DFT results

r2SCAN predicts that Na3AgMo4O12 (Im-3) has a density of 5.47 g/cm³, an energy above competing phases of 52 meV/atom, a cohesive energy of 5.15 eV/atom and a states at Fermi level of 0.23 per eV per atom.

r2SCAN+rVV10 gives Na₃Li₂SrNbNiAs₄ (P1, #1) a density of 4.16 g/cm³, an energy above competing phases of 35 meV/atom and a cohesive energy of 3.46 eV/atom.

r2SCAN+rVV10 predicts that Ge₆W₈Mo₃As₆Te₅Se₂S₁₅ (P3, #143) has a density of 6.65 g/cm³, an energy above competing phases of 35 meV/atom and a cohesive energy of 4.79 eV/atom.

r2SCAN gives NaLiBeF₄ (Pnma, #62) a density of 2.54 g/cm³, an energy above competing phases of -1 meV/atom and a cohesive energy of 4.72 eV/atom.

r2SCAN predicts that 8H-silicon carbide has a density of 3.22 g/cm³, an energy above competing phases of -297 meV/atom and a cohesive energy of 6.44 eV/atom. In experiments on SiC (phase not stated), the cohesive energy is 1180 kJ/mol. In experiments on SiC (α, P63mc), the density is 3.17 g/cm³ (ceramic, sintered with B and Al additions, about 99% dense).

PBEsol predicts that Li2Zr7S9 (P3m1) has a density of 5.08 g/cm³ and a states at Fermi level of 0.33 per eV per atom.

HSE06 gives Al₇BN₈ (Cm, #8) a density of 3.31 g/cm³ and an energy above competing phases of 136 meV/atom.

r2SCAN+U predicts that Tl₅V₃O₁₂ (Ia3̄d, #230) has a density of 7.38 g/cm³ and an energy above competing phases of 9 meV/atom.

r2SCAN gives ordered WGe₀.₅Si₁.₅ (P4mm, #99) a density of 10.50 g/cm³, an energy above competing phases of 50 meV/atom, a cohesive energy of 5.82 eV/atom and a states at Fermi level of 0.07 per eV per atom.

r2SCAN+rVV10 gives CaCo₂GeO₆ (R3̄, #148) a density of 4.81 g/cm³, an energy above competing phases of -6 meV/atom and a cohesive energy of 5.33 eV/atom.

PBEsol predicts that ScZr₂N₃ (P3̄m1, #164) has a density of 6.44 g/cm³, an energy above competing phases of 9 meV/atom and a states at Fermi level of 0.27 per eV per atom.

r2SCAN+rVV10 predicts that CdIn₂PbP₄ (I4̄2m, #121) (spin-restricted) has a density of 5.36 g/cm³ and a cohesive energy of 3.14 eV/atom.

r2SCAN predicts that MgRhIrS₄ (Imma, #74) has a density of 5.72 g/cm³, an energy above competing phases of 37 meV/atom and a cohesive energy of 4.58 eV/atom.

r2SCAN predicts that NbMo6N4 (C2/m) has a density of 9.29 g/cm³, an energy above competing phases of 75 meV/atom, a cohesive energy of 5.85 eV/atom and a states at Fermi level of 0.42 per eV per atom.

r2SCAN predicts that Fe₂Co₃NiAlSi (R3m, #160) has a density of 7.37 g/cm³, an energy above competing phases of 45 meV/atom, a cohesive energy of 4.94 eV/atom and a states at Fermi level of 0.69 per eV per atom.

r2SCAN predicts that MnCu₃ (P4/mmm, #123) has a density of 8.35 g/cm³, an energy above competing phases of 33 meV/atom, a cohesive energy of 3.74 eV/atom and a states at Fermi level of 0.35 per eV per atom.